We ran PBEsol on oxygen-deficient Y-doped rutile TiO2 (2 Ti-site Y and 1 O vacancy in 24 f.u.) (lowest-energy configuration in the search, zero-stress geometry, symmetry P1, a ≤ b along the parent rutile axes) (remark: the same calculation in PBEsol on the r2SCAN+rVV10 structure missed its lab check; the rutile cell can't hold a distortion that may lower it) and found that its optical permittivity along a is 6.32, its optical permittivity along b is 6.33 and its optical permittivity along c is 7.46.

We ran LDA on rutile TiO2 ((110) film clamped to the lattice of MoO2, space group Imma, the ideal rutile cell's axes a ≤ b) (remark: the same calculation in PBEsol on the r2SCAN+rVV10 structure missed its lab check) and found that its optical permittivity along a is 6.48, its optical permittivity along b is 6.48 and its optical permittivity along c is 8.28.

When NaCl-type MgO with 2 Be substituted for Mg per 16 formula units (one special quasirandom structure, (001) film biaxially strained by -2%, space group P1, pseudocubic a ≤ b) is calculated with PBEsol on r2SCAN+rVV10 geometries (remark: this method missed its lab check), the optical permittivity along a is 3.14, the optical permittivity along b is 3.17 and the optical permittivity along c is 3.20.

When TiO2:Hf (rutile, 3 Hf_Ti in 8 f.u.) (orthorhombic Imm2, single SQS, no external stress, in the ideal rutile basis with b ≥ a) is calculated with PBEsol (remark: the same calculation in PBEsol on the r2SCAN+rVV10 structure missed its lab check), the optical permittivity along a is 5.88, the optical permittivity along b is 5.88 and the optical permittivity along c is 6.97.

When perovskite SrHfO3 with 2 substitutional Nb_Hf and 1 V_Sr in 8 formula units (lowest-energy config. found, stress = 0, SG P1, pseudocubic a ≤ b ≤ c) is calculated with LDA (remark: the same calculation in PBEsol on the r2SCAN+rVV10 structure missed its lab check), the optical permittivity along a is 4.70, the optical permittivity along b is 4.69 and the optical permittivity along c is 4.75.

We ran LDA on rutile TiO2 codoped with 1 Al_Ti and 1 F_O per 16 f.u. (lowest-energy configuration found, relaxed to zero stress, space group Cm, parent rutile axes with a ≤ b) (remark: the same calculation in PBEsol on the r2SCAN+rVV10 structure missed its lab check) and found that its optical permittivity along a is 6.84, its optical permittivity along b is 6.84 and its optical permittivity along c is 8.21.

We ran PBEsol on r2SCAN+rVV10 geometries on a perovskite cell of 8 CaTiO3 units with 5 of its titanium atoms replaced by tin (single stress-free SQS cell, P1, axes apc ≤ bpc ≤ cpc) (remark: this method missed its lab check) and found that its optical permittivity along a is 4.79, its optical permittivity along b is 4.82 and its optical permittivity along c is 4.79.

When the rutile modification of TiO2 ((100) film at -3% biaxial strain, space group Pnnm, the ideal rutile cell's axes) is calculated with PBEsol on r2SCAN+rVV10 geometries (remark: this method missed its lab check), the optical permittivity along a is 7.43, the optical permittivity along b is 6.99 and the optical permittivity along c is 8.77.

We ran LDA on rutile-structured TiO2 with Ti-site co-substitution of 4 Al and 4 Ta per 8-f.u. supercell (minimum-energy configuration among those sampled, fully optimized, P-421m symmetry, axes as in undistorted rutile, ordered a ≤ b) (remark: the same calculation in PBEsol on the r2SCAN+rVV10 structure missed its lab check) and found that its optical permittivity along a is 4.68, its optical permittivity along b is 4.68 and its optical permittivity along c is 4.89.

We ran LDA on rutile TiO2 with 2 Sc for Ti and 1 O vacancy in 8 formula units (lowest arrangement found, (110) film at 0% biaxial strain, space group Imm2, the ideal rutile cell's axes a ≤ b) (remark: the same calculation in PBEsol on the r2SCAN+rVV10 structure missed its lab check; for one orientation of the dopants) and found that its optical permittivity along a is 5.84, its optical permittivity along b is 5.84 and its optical permittivity along c is 6.52.

We ran LDA on a perovskite cell of 8 SrTiO3 units with 4 of its strontium atoms replaced by calcium (one quasi-random cell, (001) film at -3% biaxial strain, space group P42mc, pseudocubic axes a ≤ b) (remark: the same calculation in PBEsol on the r2SCAN+rVV10 structure missed its lab check; for one orientation of the dopants) and found that its optical permittivity along a is 5.86, its optical permittivity along b is 5.86 and its optical permittivity along c is 5.14.

When Sr-substituted rutile TiO2 with interstitial hydrogen (16-f.u. supercell, 1 Sr_Ti, 2 H_i) (lowest-energy configuration in the search, zero-stress geometry, symmetry P1, a ≤ b along the parent rutile axes) is calculated with PBEsol (remark: the same calculation in PBEsol on the r2SCAN+rVV10 structure missed its lab check; the rutile cell can't hold a distortion that may lower it), the optical permittivity along a is 6.59, the optical permittivity along b is 6.58 and the optical permittivity along c is 7.59.

We ran PBEsol on r2SCAN+rVV10 geometries on an anatase TiO2 supercell of 12 formula units with 1 Ti replaced by Ba and 1 O vacancy (lowest-energy configuration found, zero stress, space group P1, axes of the ideal anatase cell with a ≤ b) (remark: this method missed its lab check; the anatase cell is partly reconstructed) and found that its optical permittivity along a is 5.97, its optical permittivity along b is 6.25 and its optical permittivity along c is 5.68.

We ran r2SCAN+rVV10 on Ruddlesden-Popper Sr3Ti2O7 with 2 Sr replaced by Ba per 2 formula units (lowest arrangement found, stress-free, space group I4/mmm, the ideal Ruddlesden-Popper cell's axes a ≤ b) (remark: not checked against measurements; from finite fields, so perhaps 2-3% low) and found that its optical permittivity along a is 5.08, its optical permittivity along b is 5.08 and its optical permittivity along c is 4.86.

When perovskite SrTiO3 with 2 substitutional Y_Ti and 1 V_O in 8 formula units (lowest-energy config. found, stress = 0, SG P1, pseudocubic a ≤ b ≤ c) is calculated with LDA (remark: the same calculation in PBEsol on the r2SCAN+rVV10 structure missed its lab check), the optical permittivity along a is 5.12, the optical permittivity along b is 4.98 and the optical permittivity along c is 4.81.

When anatase TiO2 with 4 Y for Ti and 2 O vacancies in 8 formula units (lowest arrangement found, stress-free, space group C2/c, the ideal anatase cell's axes a ≤ b) is calculated with LDA (remark: the same calculation in PBEsol on the r2SCAN+rVV10 structure missed its lab check; the anatase cell is probably only metastable; the anatase cell is partly reconstructed), the optical permittivity along a is 4.24, the optical permittivity along b is 4.27 and the optical permittivity along c is 4.38.

We ran PBEsol on Ruddlesden-Popper Sr2TiO4 ((001) film clamped to the lattice of LaNiO3, space group I4/mmm, the ideal Ruddlesden-Popper cell's axes a ≤ b) (remark: the same calculation in PBEsol on the r2SCAN+rVV10 structure missed its lab check) and found that its optical permittivity along a is 5.19, its optical permittivity along b is 5.19 and its optical permittivity along c is 4.80.

We ran PBEsol on r2SCAN+rVV10 geometries on oxygen-deficient Mg-doped rutile TiO2 (1 Ti-site Mg and 1 O vacancy in 8 f.u.) (most stable configuration found, (110)-oriented film coherently strained on RuO2, P1 symmetry, ideal rutile axes with a ≤ b) (remark: this method missed its lab check; for one orientation of the dopants) and found that its optical permittivity along a is 6.23, its optical permittivity along b is 6.27 and its optical permittivity along c is 6.79.

We ran PBEsol on anatase TiO2 with 2 Sc for Ti and 1 W for Ti in 8 formula units (lowest arrangement found, stress-free, space group P1, the ideal anatase cell's axes a ≤ b) (remark: the same calculation in PBEsol on the r2SCAN+rVV10 structure missed its lab check) and found that its optical permittivity along a is 6.06, its optical permittivity along b is 5.92 and its optical permittivity along c is 5.54.

When Ruddlesden-Popper Ba4Hf3O10 (stress-free, space group I4/mmm, the ideal Ruddlesden-Popper cell's axes a ≤ b) is calculated with PBEsol (remark: the same calculation in PBEsol on the r2SCAN+rVV10 structure missed its lab check; its symmetry isn't settled), the optical permittivity along a is 4.58, the optical permittivity along b is 4.58 and the optical permittivity along c is 4.62.

We ran LDA on perovskite-type NdScO3 (space group Pnma, zero stress, pseudocubic axes with a ≤ b ≤ c) (remark: the same calculation in PBEsol on the r2SCAN+rVV10 structure missed its lab check) and found that its optical permittivity along a is 4.81, its optical permittivity along b is 5.05 and its optical permittivity along c is 5.05.

When a (111) superlattice of perovskite SrTiO3 and SrZrO3 (1 and 3 cation planes in turn, stress-free, space group P21/c, pseudocubic axes a ≤ b ≤ c) is calculated with PBEsol (remark: the same calculation in PBEsol on the r2SCAN+rVV10 structure missed its lab check), the optical permittivity along a is 5.01, the optical permittivity along b is 5.01 and the optical permittivity along c is 5.01.

We ran PBEsol on r2SCAN+rVV10 geometries on perovskite SrTiO3 ((111) film at 0% biaxial strain, space group R3c, pseudocubic axes a ≤ b ≤ c) (remark: this method missed its lab check; its symmetry isn't settled) and found that its optical permittivity along a is 6.27, its optical permittivity along b is 6.25 and its optical permittivity along c is 6.25.

We ran LDA on perovskite SrTiO3 with 1 In for Ti and 1 interstitial H in 8 formula units (lowest arrangement found, stress-free, space group P1, pseudocubic axes a ≤ b ≤ c) (remark: the same calculation in PBEsol on the r2SCAN+rVV10 structure missed its lab check) and found that its optical permittivity along a is 5.78, its optical permittivity along b is 5.51 and its optical permittivity along c is 5.58.